Within rev-vdW-DF2, CH3CHCH2 adsorbed on W(110) is found to have a shortest C-W distance (adsorbate C, surface W) of 2.18 angstrom, a shortest H-W distance (adsorbate H, surface W) of 2.01 angstrom, a longest C-H bond length in the adsorbate of 1.17 angstrom and a longest carbon-carbon bond length in the adsorbate of 1.53 angstrom.